Calculations on Y4CoPt3 [Pmm2] with r2SCAN + SOC yield a m_orb(Co) for M ∥ b of 0.060 μB and a Co orbital moment for magnetization along the c axis of 0.082 μB.